| Compound | Space group | Method | Result |
|---|---|---|---|
| PtPd4MgSe | P4/mmm, No. 123 | DFT-PBEsol | atomic volume 15.6 A^3/atom |
| Hg3BiS4Cl | P6_3mc, No. 186 | DFT-r2SCAN | net spin moment 0.00 Bohr magnetons per atom |
| AlZnCa | Imma, No. 74 | r²SCAN, for the best-conducting or the mean polarisation | lowest plasmon energy for the electric field along the most conductive direction or averaged over directions 12.86 eV |
| InAlSe3 | Cmc21 | r²SCAN+rVV10 | conduction-band density of states effective mass 0.22 m_e; minimum directional electron effective mass 0.20 m_e; electron effective mass in the heaviest direction 0.28 m_e; vertical energy gap from the conduction band edge to the next band up 1.09 eV; valence-band DOS effective mass 3.31 m_e; smallest principal effective mass of holes 0.63 m_e |